Simulation summary

A neutral Pt vacancy (site 1 of 3) in Pt5Sn (Cmmm) (36-atom cell) was studied in TM, where its density of states N(E) averaged over approximately E_F ± 0.4 eV equals 0.737 states/eV per atom. Within HSE06, a K_Sr center (next to 5 F and 4 O) in tetragonal Sr₂MnO₃F (P4/nmm, #129) (12.5% K doping) (remark: not the ground state) is found to have a density of states N(E) averaged over approximately E_F ± 0.4 eV of 0.035 states/eV per atom, a spin polarization near the Fermi level of 100 %, a net spin magnetisation per cell of 15 μ_B and a maximum local spin moment of 3.487 μ_B. A S_N center in cubic Ca₃ZnN (Pm3̄m, #221) (1/8 substitution) was studied in rVV10, where its density of states N(E) averaged over approximately E_F ± 0.4 eV equals 0.668 states/eV per atom. Within r2SCAN, Co substituting for Ni (4-fold site) in AuNi5Te8 (I-4m2) (1 in 10) is found to have a density of states N(E) averaged over approximately E_F ± 0.4 eV of 0.600 states/eV per atom. Within LDA, a Bi_Si center (site 2 of 2) in trigonal Ge₉Si₂C (P3m1, #156) (1/6 substitution) is found to have a density of states N(E) averaged over approximately E_F ± 0.4 eV of 0.160 states/eV per atom. An Y_Ca center in rhombohedral Ca₂Pd₃Zn (R3̄m, #166) (1/8 substitution) was studied in vdW-DF3-opt1, where its density of states N(E) averaged over approximately E_F ± 0.4 eV equals 0.376 states/eV per atom. Within r2SCAN+SOC, a neutral Ir_In center in tetragonal Ba₃Ir₄In₄ (I4̄2m, #121) (33-atom supercell) is found to have a density of states N(E) averaged over approximately E_F ± 0.4 eV of 0.626 states/eV per atom. Within r2SCAN+D3(BJ), a Rh_Ge center in orthorhombic copper germanium sulfide (Imm2, #44) (1/5 substitution) is found to have a density of states N(E) averaged over approximately E_F ± 0.4 eV of 0.219 states/eV per atom. Within HSE06, a neutral Hᵢ center in hexagonal NbCuSe₂ (P6₃mc, #186) (32-atom supercell) is found to have a density of states N(E) averaged over approximately E_F ± 0.4 eV of 0.206 states/eV per atom. Within HSE06, a Ru_Ti center in NiAs-type titanium monoselenide (1/18 substitution) is found to have a density of states N(E) averaged over approximately E_F ± 0.4 eV of 0.483 states/eV per atom. tetragonal Ca₂AlO₄ (I4/mmm, #139) was studied in PBEsol, where its density of states N(E) averaged over approximately E_F ± 0.4 eV equals 0.735 states/eV per atom. A Hf_Y center in CrB-type yttrium monosilicide (1/16 substitution) was studied in HSE06, where its density of states N(E) averaged over approximately E_F ± 0.4 eV equals 0.400 states/eV per atom. A Co_Ni center (site 1 of 4) in trigonal ScMn₃Ni₈ (P3m1, #156) (1/24 substitution) was studied in optPBE-vdW, where its density of states N(E) averaged over approximately E_F ± 0.4 eV equals 0.912 states/eV per atom, its spin polarization near the Fermi level equals -36.95 %, its net spin magnetisation per cell equals 44.23 μ_B and its maximum local spin moment equals 3.619 μ_B. A Ge_Si center (site 1 of 3) in monoclinic Zr₂Co₃Si₅ (C2/c, #15) (1/20 substitution) was studied in PBEsol, where its density of states N(E) averaged over approximately E_F ± 0.4 eV equals 0.363 states/eV per atom, its spin polarization near the Fermi level equals -2.42 %, its net spin magnetisation per cell equals 1.013 μ_B and its maximum local spin moment equals 0.280 μ_B. Within r2SCAN, a neutral N interstitial in RhCu2Al3 (P-3m1) (36-atom cell) is found to have a density of states N(E) averaged over approximately E_F ± 0.4 eV of 0.257 states/eV per atom. Within PBEsol, Lu substituting for Ru in B2 RuAl (Pm-3m) (1 in 16) is found to have a density of states N(E) averaged over approximately E_F ± 0.4 eV of 0.756 states/eV per atom. A neutral V_Pd center (6-fold site) in monoclinic Sr₃Pd₈Au (C2/m, #12) (36-atom supercell) was studied in PBEsol, where its density of states N(E) averaged over approximately E_F ± 0.4 eV equals 0.605 states/eV per atom. A Tl_Al center (site 2 of 3) in tetragonal La₂PtCu₃Al₄ (P4̄m2, #115) (1/16 substitution) was studied in r2SCAN, where its density of states N(E) averaged over approximately E_F ± 0.4 eV equals 0.600 states/eV per atom. Within vdW-DF-C09, CoCu4NiAl6 (P2/m) (remark: doubtful) is found to have a density of states N(E) averaged over approximately E_F ± 0.4 eV of 0.281 states/eV per atom. Within r2SCAN+SOC, CaRuO3 (Cmcm) is found to have a density of states N(E) averaged over approximately E_F ± 0.4 eV of 0.632 states/eV per atom. Within HSE06, a neutral Ge_Sn center (next to 1 Ge and 3 Sn) in trigonal ordered Sn₀.₅Ge₀.₂₅Si₀.₂₅ (P3̄m1, #164) (32-atom supercell) is found to have a density of states N(E) averaged over approximately E_F ± 0.4 eV of 0.151 states/eV per atom. Within MVS, trigonal potassium hexachloroniobate(IV) (P3̄m1, #164) is found to have a density of states N(E) averaged over approximately E_F ± 0.4 eV of 0.760 states/eV per atom. La2Ru2Cd (Immm) was studied in PBEsol, where its density of states N(E) averaged over approximately E_F ± 0.4 eV equals 0.835 states/eV per atom. A neutral Ge vacancy (site 3 of 8) in SnGe4 (Cm) (30-atom cell) was studied in PBEsol (remark: doubtful: a label or description may not fit the structure that was computed), where its density of states N(E) averaged over approximately E_F ± 0.4 eV equals 0.240 states/eV per atom.